{"formula": "(2×2)-O/Ru(0001) (0.25 ML, hcp hollow)", "case": "Co atom (in C12H9Co2O6; bonded to 5 C) of reacted dicobalt hexacarbonyl tert-butylacetylene (split into C12H9Co2O6 (on O and Ru) and H (on Ru)), coverage 0.57 per nm²", "xc": "PBEsol ΔSCF on r²SCAN+rVV10 geometries", "remark": "its lab check passed, but had no case like this; its calibration, in a metal, may not carry over; other products may be lower; less sure for a transition metal in a compound", "Co 2p3/2 core-level binding energy relative to E_F (calibrated against one experimental peak) [eV]": 779.17}
{"formula": "clean Co(0001)", "case": "surface Co atom (bonded to 9 Co, and to C and N of the adsorbate; 0.1 Å below the adsorbate-free surface's top heavy atom) beside intact adsorbed benzotriazole, coverage 1.19 per nm²", "xc": "PBEsol ΔSCF on r²SCAN+rVV10 geometries", "remark": "its lab check passed, but had no case like this; its calibration, in a metal, may not carry over; about the mean of a spin-split line", "Co 2p3/2 core-level binding energy relative to E_F (calibrated against one experimental peak) [eV]": 778.11}
{"formula": "clean Cu(111)", "case": "Co atom (in C11H10Co2O5; bonded to 4 C, and to 3 Cu of the surface) of the adsorbed product of the step CCTBA → CO* + C11H10Co2O5* (CCTBA dissociates at its Co-C bond), coverage 1.14 per nm²", "xc": "PBEsol ΔSCF on r²SCAN+rVV10 geometries", "remark": "its lab check passed, but had no case like this; its calibration, in a metal, may not carry over; the product may have lower forms; less sure for a transition metal in a compound", "Co 2p3/2 core-level binding energy relative to E_F (calibrated against one experimental peak) [eV]": 779.30}
{"formula": "clean Ir(111)", "case": "Co atom (in C2CoNO3; bonded to 2 C and N, and to 2 Ir of the surface) of reacted Co(CO)3(NO) (split into C2CoNO3 (on Ir) and CO (on Ir)), coverage 0.98 per nm²", "xc": "r²SCAN ΔSCF on r²SCAN+rVV10 geometries", "remark": "its lab check passed, but had no case like this; its calibration, in a metal, may not carry over; other products may be lower; less sure for a transition metal in a compound", "Co 2p3/2 core-level binding energy relative to E_F (calibrated against one experimental peak) [eV]": 778.92}